Simulation summary

Calculations on the chalcopyrite CdSiSb₂ (110) surface (4.5 Å slab) with HISS yield a calculated energy gap of 1.21 eV. Calculations on Pb6Se5S (P-62m) with hybrid DFT (HSE06) yield an alloy formation enthalpy from the P63/mmc parent compounds PbS and PbSe of 3.029 meV per atom. With DFT (r2SCAN), we obtain for a neutral calcium vacancy defect (Vac_{Ca}) in cubic CaYAuAg (F4̄3m, No. 216) (periodic cell with 32 atoms) a density of states within about 0.4 eV of the Fermi energy of 0.664 states/eV per atom. Calculations on an isolated sheet of InGa₂V₃C₃Ge₃ with DFT-PBEsol (remark: doubtful) yield an electron work function of 4.09 eV.